Simulation summary

HSE06 run on Cu3Nb2O8 [P-1] finished: free path beyond which half of the heat is carried at 300 K by the Boltzmann equation in HSE06 = 31.3 nm, share of the heat-carrying phonons' scattering that is by four-phonon collisions at 300 K by the Boltzmann equation in HSE06 = 7.6 %